Calculated properties

Compound & Symmetry & Case & Method & Remark & Result \\
\hline
a-InGaZnO (In:Ga:Zn = 2:1:2) & - & O atom (bonded to 1 In, 1 Ga and 2 Zn; 2.83 Å from the defect) at an O vacancy holding one H (charge -1; as H on metal; the missing O was bonded to 1 In, 1 Ga and 1 Zn; nearest metals Ga at 1.5 Å, Zn at 1.9 Å, In at 2.0 Å, Zn at 3.4 Å and Zn at 3.7 Å) & r²SCAN & such values missed their lab check; a learned potential made the glass; it may ionize in a larger cell; metals trap two of the electrons, and in HSE06 such forms are almost never as stable as charge +1 & quadrupole coupling C_Q of ¹⁷O 1.72 MHz; field-gradient asymmetry η 0.83 \\
interstitial O in amorphous In-Ga oxide (In:Ga = 1:5) & - & at a site where it rests at charge 0 as a peroxide ion, with O bonded to Ga at 1.87 Å, Ga at 2.12 Å, and O bonded to Ga at 1.89 Å & r²SCAN & a learned potential made the glass; not checked against measurements, and a related check on crystals missed; a single hole may be bound too weakly; one site in one model; includes a lasting rearrangement of the glass & effective correlation energy U -0.06 eV \\
amorphous gallium zinc oxide with an atomic Ga:Zn ratio of 5:1 & - & O atom (bonded to 2 Ga and 1 Zn; 3.80 Å from the defect) at interstitial H (charge +1; as a hydroxyl; nearest metals Ga at 2.4 Å, Zn at 2.5 Å, Ga at 3.0 Å, Ga at 3.1 Å and Ga at 3.2 Å) & LAK on r2SCAN geometries & such values missed their lab check; a learned potential made the glass & quadrupole coupling C_Q of ¹⁷O 5.29 MHz \\
isolated Sb adatom on Au(100) & - & - & r2SCAN+rVV10 & this method missed its lab check on barriers & hopping diffusion barrier in the easiest direction 0.937 eV \\
O_i defect in amorphous In-Ga-Zn oxide, cation ratio In:Ga:Zn = 10:1:1 & - & site that relaxes to a peroxide ion in charge state 0, with one O bonded to In at 2.12 Å and Ga at 2.15 Å and the second O to two In at 2.17 and 2.18 Å, EF = E_CBM, μ referenced to ½O2 & HSE & a learned potential made the glass; not checked against measurements, and a related check on crystals missed; one site in one model; includes a lasting rearrangement of the glass & formation energy (charge -2) -0.52 eV \\
reaction Ir(acac)3(g) + 5/4 CH3OH(g) → Ir(s) + 4 CH3CHO(g) + 5/2 C2H4(g) + 13/4 CO(g) & - & acac: acetylacetonate & rev-vdW-DF2 & this method missed its lab check, putting depositions too far uphill & electronic reaction energy 6.28 eV; reaction free energy with each gas at 1 bar (200 °C) -0.56 eV; reaction free energy with each gas at 1 bar (300 °C) -1.82 eV; reaction free energy with each gas at 1 bar (400 °C) -3.07 eV \\
cristobalite-like GeSe2 & I-42d & point defect Ta_i & r2SCAN+rVV10 & - & Bader charge of the Ta atom (defect charge +3) 1.66 e; Bader charge of the Ta atom (defect charge +2) 1.65 e; Bader charge of the Ta atom (defect charge 0) 1.61 e; Bader charge of the Ta atom (defect charge -2) 1.52 e; Bader charge of the Ta atom (defect charge -3) 1.59 e \\
the gas-phase ligand exchange PtH(MeCp)(CH3)2 + SiH4 → PtH2(MeCp)(CH3) + SiH3CH3 & - & - & r2SCAN-D4 on a saddle from the learned potential OrbMol-v2 & not checked against measurements; DFT didn't confirm this saddle & transition-state electronic energy relative to the separated reactants (singlet path) 143.1 kJ/mol \\
an O vacancy with added H near the interface of orthorhombic Hf0.5Zr0.5O2(100) on amorphous SiO2 & - & 3.0 Å into the orthorhombic Hf0.5Zr0.5O2 from interface 1 & HSE & one site in one model; the passivant doesn't stay bonded at the defect; its depth differs with its charge & net spin moment (charge state +3) 0.00 μB; length of the H atom's shortest bond, to O (charge state +3) 0.969 Å; intrinsic atomic orbital (IAO) charge of the H atom (charge state +3) 0.40 e \\
wurtzite GaN & P63mc & B_Ga–Ca_Ga center, charge -1, Cs symmetry, local vibrational mode: the 8th highest of 8 found about its light atoms, in a phonon gap & r²SCAN & the structure may be metastable in r2SCAN & share of the mode's kinetic energy (on an N 1.56 Å from the defect's B, the higher in share of 2 such) 0.29; share of the mode's kinetic energy (on an N 1.56 Å from the defect's B, the lower in share of 2 such) 0.28; share of the mode's kinetic energy (on the defect's B) 0.20; share of the mode's kinetic energy (on an N 1.46 Å from the defect's B) 0.05 \\
reaction Ni(Me-amd)2* → Ni(CH3NC(CH3)NCH2)(Me-amd)* + H* on Al/Ni-terminated NiAl(110) precovered with 12.2 Al per nm² & - & 1.64 nm² cell, Me-amd: N,N'-dimethylacetamidinate & optB88-vdW//rev-vdW-DF2 & the same calculation in rev-vdW-DF2 missed its lab check on clean surfaces' barriers; the surface itself rearranges; the clean surface was searched harder than the layer; it binds differently on the clean surface & energy of the transition state less that on the clean surface, both relative to the gas -0.97 eV \\
the gas-phase protolysis Sc(Me-amd)Cp2 + N2H4 → Sc(NH2NH)Cp2 + HMe-amd & - & HMe-amd: N,N'-dimethylacetamidine, Me-amd: N,N'-dimethylacetamidinate & ωB97X-D3(BJ) & - & Sc-N distance (reacting bond in the first reactant) 2.18 Å; Sc-N Mayer bond order (reacting bond in the first reactant) 1.16; Hirshfeld charge on the Sc in the first reactant 0.42 e; H-N distance (reacting bond in the second reactant) 1.02 Å; H-N Mayer bond order (reacting bond in the second reactant) 0.99 \\
hexagonal Os & P63/mmc & nitrogen interstitial migration, at the highest-energy transition state for diffusion along [001], N coordinated by 3 Os & r²SCAN & - & Bader charge of N -0.92 e; Bader volume of N 6.9 Å³ \\
gaseous BCl2(OSiH3) & - & name: dichloro(siloxy)borane & binary-encounter-Bethe (BEB) theory on G0W0 levels//ωB97X-D3(BJ) & not checked against measurements & electron energy at the peak of the ionization cross section 72 eV \\
β-Si3N4 & P63/m & point defect Tc_Si, net magnetization 1 μB (q = -2), 0 μB (q = -3), metastable geometry for q = -2 & HSE & one charge is never the lowest (negative U); such values missed their lab check & relaxation energy (charge -2, from the geometry of charge -3) 0.76 eV; Huang Rhys factor (charge -2, from the geometry of charge -3) 16; effective phonon energy (charge -2, along the -2/-3 configuration coordinate) 37 meV; relaxation energy (charge -3, from the geometry of charge -2) 0.77 eV; Huang Rhys factor (charge -3, from the geometry of charge -2) 16; effective phonon energy (charge -3, along the -2/-3 configuration coordinate) 39 meV \\
reaction ZrCp2* → Zr(cyclo[CCHCHCHCH])(Cp)* + H* on Al-terminated D023-ZrAl3(110) & - & - & harmonic transition-state theory on r2SCAN+rVV10//rev-vdW-DF2 & the same calculation in rev-vdW-DF2 missed its lab check on barriers; an adsorbate's ring lies on the surface, and has nearly left its metal & log10 of the backward rate constant in s⁻¹ (300 °C, per site at unit coverages) 0.9 \\
bond cleavage in HCOOH* yielding HCOO* and H* on the (10-15) facet of Ru after preadsorption of 1.8 C5H4Et per nm² & - & 1.69 nm² of surface per periodic cell & r2SCAN+rVV10//rev-vdW-DF2 & the same calculation in rev-vdW-DF2 missed its lab check on clean surfaces' barriers & reverse activation barrier from the separately adsorbed products 2.09 eV \\
2H-WSe2 & - & O_Se–V_W center, 2H polytype, at the measured lattice, charge -2, C1 but nearly Cs symmetry & HSE & the ground state's spin is unsure & mean distance from O to 2 W neighbours (for the defect's O, 72-site cell, one k-point) 1.943 Å \\
free-standing (-111) slab of monoclinic (P21/c) Hf0.5Zr0.5O2 with 6 cation layers & - & Hf and Zr in alternate planes, with 2 H2O taken up on each face, doped with 1 La for Hf and 1 interstitial H per 44 Å² cell, dopants in the middle layers & r2SCAN+rVV10 & not checked against measurements & mean effective coordination number of La 6.7; mean bond length of La 2.366 Å; mean Bader charge of La 2.14 e; shortest distance from La to H 3.84 Å; mean change in the bond vectors far from the dopants 0.05 Å \\
HfSiO4 in the amorphous state & - & reaction Hf-O + CH3OH → Hf-OCH3 + H-O of one molecule with one Hf-O bond, at one 2 Å bond picked for a low transition state, with the attacked Hf bonded to 6 O, and the leaving O to 1 Si and 1 Hf at an angle of 164° to the bond, at the transition state & r2SCAN+rVV10 & a learned potential made the glass; other bonds change too & Bader charge of the attacked Hf 2.67 e; Bader charge of the leaving O -1.50 e; Bader charge of the molecule's O -1.24 e; Bader charge of the transferred H 0.63 e \\
cubic La2O3 & Ia-3 & point defect P_La, Wyckoff 8a site, 6-fold coordinated by O, mean neighbour distance 2.45 Å & r2SCAN with HSE06 band edges & a further charge may be stable & highest stable charge 2 e; lowest stable charge 0.00 e \\
interstitial Si near the interface of SiO2 on Si3N4 & - & 2.4 Å into the amorphous Si3N4 from interface 1, bonded to 2 N + 1 O + 1 Si at charge +2, bonded to 2 N + 1 Si at charge -2 & HSE & one site in one model; includes a wider rearrangement of the stack; the defect moves or rebonds away from this site; its depth differs with its charge; this method missed its lab check; includes rebonding & mass-weighted displacement ΔQ between the charge states (0/-2) 18.5 amu^½ Å \\
α-cristobalite SiO2(101) with 4.9 single silanols per nm² & - & reaction O-Sb(OEt)2* + Se(SiMe3)2 → O-Sb(OEt)(Se(SiMe3))* + SiMe3(OEt) (ligand swap with a co-reactant; following O-H* + Sb(OEt)3 → O-Sb(OEt)2* + EtOH; the grafted Sb is bonded to one O of the surface), 1.63 nm² cell & RPBE//r2SCAN+rVV10 & not checked against measurements & adsorption energy before reaction (negative if bound) 0.26 eV; reaction energy (from the separated reactants to the separated products) -0.56 eV; reaction energy (from the separated reactants to the adsorbed products, before desorption) 0.73 eV \\
elementary step CoCl2(ads) + H(ads) → CoCl(ads) + HCl(ads) on CoSi(100) (Co/Si termination) precovered with 15.4 H atoms/nm² & - & 1.17 nm² of surface per periodic cell & harmonic transition-state theory on optB88-vdW//rev-vdW-DF2 & the same calculation in rev-vdW-DF2 missed its lab check on clean surfaces' barriers; the program warned about an electronic state; no saddle, and the path may rise further & log10 of the backward rate constant in s⁻¹ (300 °C, per site at unit coverages) 4.0 \\
CH3(ads) on (Al,Ir)-terminated IrAl(110) with Cl preadsorbed at 7.8 nm⁻² & - & 1.02 nm² of surface per periodic cell & r2SCAN+rVV10//rev-vdW-DF2 & the same calculation in rev-vdW-DF2 missed its lab check on clean surfaces; the layer rearranges into a higher form than its reference, and a lower one may exist & adsorption energy (negative if bound) -1.08 eV; change in adsorption energy from the clean surface (positive if weaker) 0.85 eV \\
Ge(110), with one H on each top Ge atom & - & etch step (*Ge)(*GeH)2GeCl + HCl(g) → (*GeH)2GeCl2 + *GeH (HCl breaking the Ge-Ge back bond), 1.36 nm² cell & transition-state theory on HSE06-D3(BJ)//r2SCAN+rVV10 & r2SCAN+rVV10 missed its lab check on barriers & log10 of the rate of crossing the barrier in s⁻¹ (from the gas at 1 Torr, per free site, 25 °C) -26.1; log10 of the rate of crossing the barrier in s⁻¹ (from the gas at 1 Torr, per free site, 250 °C) -13.3; log10 of the rate of crossing the barrier in s⁻¹ (from the gas at 1 Torr, per free site, 600 °C) -6.4; log10 of the rate constant of crossing the barrier in s⁻¹ (from the adsorbed state, 25 °C) -20.6; log10 of the rate constant of crossing the barrier in s⁻¹ (from the adsorbed state, 250 °C) -6.5 \\
As substituting for Si at the coincidence NiSi2–TiN interface (Si-terminated NiSi2(111), Ti-terminated TiN(111)) & - & on the most strongly compressed Si site, 0.88 nm²/solute, 7:12 matched surface cells, rotated 10.9°, TiN strained by -2.8%/-2.8% & r²SCAN & not checked against measurements; an idealized interface, with no sites tried inside the TiN & segregation energy from a substitutional site in bulk NiSi2 (negative if bound) 0.17 eV \\
reactant complex of the gas-phase reaction Ru(dmbd)(CO)2 + Si(CH3)(OSiH3)3 → Ru(Si(OSiH3)3)(dmbd)(CH3)(CO)2 & - & singlet; second reactant: a molecular model of a methyl; surface modeled: a low-k organosilicate; dmbd: 2,3-dimethylbutadiene & ωB97M-V//ωB97X-D3(BJ) & not checked against measurements & enthalpy at 298 K relative to the separated reactants -130.0 kJ/mol \\
(CH3)2NNH2(a) → N(CH3)2(a) + NH2(a) on fluorine-precovered molybdenum (110) at 10.7 F nm⁻² & - & 1.12 nm² of surface per periodic cell & optB88-vdW//rev-vdW-DF2 & the same calculation in rev-vdW-DF2 missed its lab check on clean surfaces' barriers; the layer rearranges into a higher form than its reference, and a lower one may exist; the layer has a lower arrangement that the search missed & activation barrier from the adsorbed reactant 0.56 eV \\
HfO2(-111) in its monoclinic phase, terminated by 2.3 terminal and 2.3 bridging OH per square nanometre, with OH then replaced by F at a density of 3.1 per square nanometre & - & recoil ejection of HfF from the surface, E_recoil = 22.6 eV applied to HfF as a whole along the outward surface normal, 5 Hf-O and 1 Hf-F surface bonds, Hf 1.85 Å below the topmost atom, 1.31 nm² cell, 0 K, single trajectory, desorbing fragment = kicked atoms and any ligands dragged along, minus those lost & r2SCAN molecular dynamics & may be off, as the trajectory didn't conserve energy well & force pulling the departing fragment back (at 11.8 fs) 4.86 eV/Å; force pulling the departing fragment back (at 22.3 fs) 6.18 eV/Å; force pulling the departing fragment back (at 35.8 fs) 7.08 eV/Å; force pulling the departing fragment back (at 49.3 fs) 8.02 eV/Å; force pulling the departing fragment back (at 65.8 fs) 7.07 eV/Å; force pulling the departing fragment back (at 86.8 fs) 4.36 eV/Å \\
3C-GaP & - & point defect Sr_Ga & r²SCAN & - & distance from the Sr atom to its nearest neighbour, P (charge +1) 2.78 Å; displacement of the Sr atom from the lattice site (charge +1) 1.09 Å; distance from the Sr atom to its nearest neighbour, P (charge 0) 2.71 Å; displacement of the Sr atom from the lattice site (charge 0) 0.91 Å; distance from the Sr atom to its nearest neighbour, P (charge -1) 2.73 Å; displacement of the Sr atom from the lattice site (charge -1) 0.81 Å \\
amorphous In-Ga oxide (In:Ga = 1:2) & - & O atom (bonded to 1 In and 2 Ga; 3.22 Å from the defect) at an O vacancy (charge +2; the missing O was bonded to 1 In and 2 Ga; nearest metals In at 2.1 Å, Ga at 2.2 Å, Ga at 2.4 Å, Ga at 3.0 Å and Ga at 3.7 Å) & r²SCAN & not checked against measurements; a learned potential made the glass; includes a lasting rearrangement of the glass; without the cell's charged background, about 0.2 eV higher per unit of positive charge; with the core hole its sign may differ & initial-state O 1s binding-energy shift (relative to its element's mean in the defect-free film) 0.11 eV; initial-state O 1s binding-energy shift (relative to the same atom without the defect) -0.41 eV \\